DFT results

PBEsol on r2SCAN+rVV10 geometries run on a free-standing (111) film of 5 cation layers cut from polar orthorhombic (Pca21) HfO2, polar axis c, with 6 H2O taken up on each face per 45 Å² cell (remark: not checked against measurements; some molecules are loosely bound and turn easily; sensitive to the arrangement of H) finished: difference in vacuum energy level, positively poled face minus negatively poled face = -2.80 eV
r2SCAN+rVV10 run on wurtzite Zn₀.₆₇Mg₀.₃₃O doped with Zr (2.08% of cation sites), charge-compensated by cation vacancies (2.08% of cation sites), zero external stress, random alloy modelled by one Zn₃₀Mg₁₆ZrO₄₈ SQS, no domain walls (remark: not checked against measurements) finished: elastic stiffness C11 = 197 GPa, elastic stiffness C12 = 121 GPa, elastic stiffness C13 = 105 GPa, elastic stiffness C33 = 134 GPa, elastic stiffness C44 = 43 GPa
transition-state theory on ωB97M-V//r2SCAN+rVV10 run on Si(100) 2×1 with both atoms of every dimer bearing one H, etch step (*Ge)(*Si)(*SiH)SiF + HF(g) → (*Ge)(*SiH)SiF2 + *SiH (HF breaking the Si-Si back bond; Ge in place of one of the site's Si neighbours), 1.18 nm² supercell (remark: r2SCAN+rVV10 missed its lab check on barriers) finished: log10 of the reaction rate per free site (s⁻¹) from the gas at 1 Torr and 25 °C = -19.6, log10 of the reaction rate per free site (s⁻¹) from the gas at 1 Torr and 250 °C = -9.9, log10 of the reaction rate per free site (s⁻¹) from the gas at 1 Torr and 600 °C = -4.6, log10 of the unimolecular rate constant in s⁻¹ at 25 °C, adsorbed state to transition state = -15.7, log10 of the unimolecular rate constant in s⁻¹ at 250 °C, adsorbed state to transition state = -3.7, log10 of the unimolecular rate constant in s⁻¹ at 600 °C, adsorbed state to transition state = 2.7
transition-state theory on r2SCAN+rVV10 (no better than guessing on published processes) run on uncovered W(110) vs. NH₂/NH-terminated amorphous Si₃N₄ (4.3 and 4.3 per nm² respectively), initial uptake of methoxo(methyl)bis(methylcyclopentadienyl)hafnium after the inhibitor bis(dimethylamino)dimethylsilane (100 Pa; a layer with a one-molecule gap in each cell wherever it stays), precursor partial pressure 10 Pa (remark: this method missed its lab check on sticking probabilities; first steps on ideal surfaces, not a film's selectivity; one patch of a glass that a learned potential made; the slab has a lower form; this approach missed its lab check on selectivity; uptake on W(110) may be too low) finished: lg of the substrate-to-substrate uptake rate ratio, W(110) divided by Si₃N₄, T = 150 °C = 8.5
transition-state theory on rev-vdW-DF2//r2SCAN+rVV10 run on amorphous SiO₂ with a surface OH concentration of 4.1 × 10¹⁴ cm⁻², etch step (*O)2SiF2 + CHF3(g) → (*O)SiF3 + *OCHF2 (CHF3 breaking the Si-O back bond; once the site has reacted with 1 HF), fourfold-coordinated Si, initially 1.57/1.58 Å from its F neighbors and 1.60/1.61 Å from its O neighbors, 1.61 Å bond dissociates, 1.45 nm² simulation cell (remark: r2SCAN+rVV10 missed its lab check on barriers; one patch of a glass that a learned potential made; one site of one small amorphous model; the saddle may be that of another motion; the surface is metastable, as it has a lower form) finished: log10 of the reaction rate per free site in s⁻¹ from the gas phase at 1 Torr and 25 °C = -31.7, log10 of the reaction rate per free site in s⁻¹ from the gas phase at 1 Torr and 250 °C = -17.5, log10 of the reaction rate per free site in s⁻¹ from the gas phase at 1 Torr and 600 °C = -9.8, common logarithm of the rate coefficient in s⁻¹ for crossing the barrier from the adsorbed state at 25 °C = -26.3, common logarithm of the rate coefficient in s⁻¹ for crossing the barrier from the adsorbed state at 250 °C = -10.1, common logarithm of the rate coefficient in s⁻¹ for crossing the barrier from the adsorbed state at 600 °C = -1.4
r2SCAN+rVV10//rev-vdW-DF2 run on SiI3OH adsorbed on Mo/Si-terminated tetragonal MoSi2(110) (remark: the same calculation in rev-vdW-DF2 missed its lab check) finished: adsorption energy (negative values indicate binding) = -2.90 eV, formation energy relative to H₂O(g), SiH₄(g), HI(g) and H₂(g) = -5.85 eV
r2SCAN on HSE06 geometries run on InGaZnO4 (space group P2/m), Li on Zn's site, Ga and Zn ordered in rows, charge 0, spin 1/2, about C1 symmetry, nucleus: O with 2 Ga at 1.86 to 2.12 Å and 2 Zn at 2.03 to 2.04 Å, 2.64 Å from the atom with the most spin finished: C_Q(¹⁷O) = -2.59 MHz, atomic spin population (Voronoi partitioning) = 0.064 electrons
B3LYP-D4/C-PCM run on third transition state in the aqueous cleavage of the Si-O bond of SiF3-OSi(OH)2F (a cluster model of SiO2) by acid hydrolysis with H3O⁺, 3 further explicit waters, etchant at 1 mol/L, associative path; at this point: H transfer finished: length of the Si–O bond to the leaving group = 1.832 Å, imaginary frequency magnitude = 455 cm⁻¹
transition-state theory on rev-vdW-DF2//r2SCAN+rVV10 run on clean (001) surface of C54-TiSi₂, tricarbonyl(trimethylenemethane)ruthenium adsorbed on a full inhibitor layer of 3-hexyne (bound by hexyne → C6H9* + H*; 2.6 per nm²), less one molecule per cell,, surface cell area 1.57 nm² (remark: not checked against measurements; the slab has a lower form; with estimated vibrations) finished: k_B T² d ln k_des/dT for molecular desorption at 250 °C = 0.86 eV, 150 °C rate constant for desorption as the intact molecule, as log10(k/s⁻¹) = 8.9, 250 °C rate constant for desorption as the intact molecule, as log10(k/s⁻¹) = 10.9, 350 °C rate constant for desorption as the intact molecule, as log10(k/s⁻¹) = 12.2
HSE06 run on zinc blende aluminum arsenide, O-C pair (O_As–C_As), lowest-energy configuration for each charge state (remark: not checked against measurements) finished: relaxation volume of the defect with charge 0 = -48.4 Å³, lowest (most negative or least positive) strain derivative of the formation energy among defect orientations, (001) biaxial tension, q = 0 = 199 meV/%, upper bound over defect orientations of the formation energy change per unit tensile biaxial strain in the (001) plane, defect charge 0 = 260 meV/%, minimum ∂E_form/∂ε over orientations, uniaxial tension along [110] with lateral relaxation, charge state 0 = 34 meV/%, highest slope of formation energy vs. tensile strain among defect orientations, uniaxial stress along [110], charge 0 = 170 meV/%
rev-vdW-DF2 run on subsurface interstitial C under the Pd(111) surface, 1.7 C atoms/nm², most stable site 2.15 to 4.3 Å deep finished: maximum host-atom displacement = 0.13 Å, lattice distortion energy of the host = 0.20 eV
ωB97M-V//ωB97X-D3(BJ) run on gas-phase dissociative ionization e⁻ + MoO(OMe) → Mo(OMe) + O⁺ + 2 e⁻ (remark: not checked against measurements) finished: 0 K thermochemical threshold energy = 20.39 eV
RPBE run on hcp Ru (space group P63/mmc), Mo on Ru's site (remark: the same calculation in PBEsol missed its lab check) finished: P_min, lowest principal value of the elastic dipole tensor P_ij (P > 0 for expansion) = 3.3 eV, intermediate eigenvalue of the elastic dipole tensor (positive for lattice expansion) = 3.3 eV, largest principal value of the elastic dipole tensor (positive for lattice expansion) = 3.9 eV
r2SCAN+rVV10 run on non-polar orthorhombic (Pbcn) Hf0.5Zr0.5O2 with Sn on 37.5% of the cation sites, stress-free, one quasi-random Sn12Hf10Zr10O64 cell finished: volume per cation = 36.21 Å³
r2SCAN+rVV10 run on Ce-alloyed polar Pca2₁ Hf₀.₂₅Zr₀.₇₅O₂ with Ce on 3.12% of cation sites, no applied stress, one SQS realization with cell contents Zr₂₄Hf₇CeO₆₄ finished: mean static dielectric constant at fixed strain = 24.7, static dielectric constant for E ∥ a (long axis), clamped cell = 21.3, ε_22^S (static) = 26.4, low-frequency dielectric constant along [001], the polar axis, at constant strain = 26.3
r2SCAN+rVV10 run on 180° domain boundary on (314̄0) in wurtzite BN, IDB* inversion domain boundary, kinks every 3½ unit cells, wall step by motion of these kinks, biaxial strain of +4% normal to the c axis (remark: this method missed its lab check) finished: excess thickness due to the domain wall = 4 pm
r2SCAN run on SiC (space group P63mc), 4H polytype finished: Bader charge of C (on the site beside 4 Si) = -2.75 e, Bader charge of Si (on the site beside 4 C) = 2.75 e
r2SCAN run on LuSi (space group Cmcm) (remark: not checked against measurements) finished: Sharvin conductance per unit area through the (111) plane = 0.572 ×10¹⁵ S/m², orientation-averaged ballistic conductance per unit area = 0.469 ×10¹⁵ S/m²
PBE0-D3(BJ)//ωB97X-D3(BJ) run on gas-phase ion-pair formation e⁻ + SiH2(iPr) → SiH2⁻ + iPr⁺ + e⁻ (remark: not checked against measurements) finished: 0 K thermochemical threshold energy = 8.68 eV
transition-state theory on ωB97M-V//r2SCAN+rVV10 run on amorphous Si3N4 with 4.3 NH2 and 4.3 NH per nm², reaction [C2H3O2]* + Mo(cht)(CO)3 → [C2H3O2]Mo(cht)(CO)2* + CO (Mo(cht)(CO)3 = tricarbonyl(cycloheptatriene)molybdenum) at a full inhibitor layer of acetic acid (bound by AcOH + NH2* → C2H3O2* + NH3; 4.3 per nm²), 1.16 nm² cell, gas at 10 Pa (remark: not checked against measurements; an unconfirmed saddle; its edge-sharing tetrahedra may be unusually reactive; one patch of a glass that a learned potential made; the slab has a lower form; with estimated vibrations) finished: log10 of the net rate per site in s⁻¹ at 150 °C, ignoring competing reactions = -11.6, log10 of the net rate per site in s⁻¹ at 250 °C, ignoring competing reactions = -9.6, log10 of the net rate per site in s⁻¹ at 350 °C, ignoring competing reactions = -8.2
LC-ωPBE-D3(BJ)/SMD//B3LYP-D4 run on the aqueous cleavage of the Si-O bond of Si(OSiH3)2(NH2)-OSiH3 (a cluster model of silicon oxynitride) by water, 3 further explicit waters, in pure water, associative path (remark: this method missed its lab check) finished: Gibbs free energy of activation ΔG‡ at 25 °C for the greatest climb from the reactants or any previously reached minimum = 79.4 kJ/mol, per-bond log10 TST rate (rate in s⁻¹) in water alone at T = 25 °C = -1.1
harmonic transition-state theory on r2SCAN+rVV10//rev-vdW-DF2 run on decomposition of adsorbed CHCCHCHC to adsorbed CHCCH and adsorbed CHC on the Cu(111) surface (remark: the same calculation in rev-vdW-DF2 missed its lab check on barriers) finished: base-10 logarithm of the forward reaction rate constant in s⁻¹ at 200 °C = -2.7, base-10 logarithm of the forward reaction rate constant in s⁻¹ at 300 °C = 0.3, base-10 logarithm of the forward reaction rate constant in s⁻¹ at 400 °C = 2.4, log10 of the reverse rate constant in s⁻¹ at 300 °C, per site at unit coverages = 5.8
ωB97M-V//PBE0-D3(BJ) run on gas-phase reaction BCl2(dmp) → BCl2 + dmp, dmp: 3-dimethylaminopropyl (remark: not checked against measurements) finished: BDE_298 = 539.6 kJ/mol, ΔG_r at 298 K and 1 bar = 470 kJ/mol, ΔG_r at 500 K and 1 bar = 423 kJ/mol, ΔG_r at 700 K and 1 bar = 377 kJ/mol
vdW-DF2 run on HexSH adsorbed on bare W(110), molecular adsorption, coverage 0.88 nm⁻² (remark: at best metastable, as a reacted form is lower in r2SCAN+rVV10) finished: d_min(S_ads-W_surf) = 2.54 Å